Crystal; Symmetry; Case; Method; Result
CaZnSe2 (calcium zinc selenide); R-3m; -; HISS; calculated bandgap 2.9 eV
niobium diarsenide; C2/m; biaxial ε_∥ = +3%, (100) plane; N12; softest optical mode frequency at q = 0 (negative if unstable) 125.1 cm⁻¹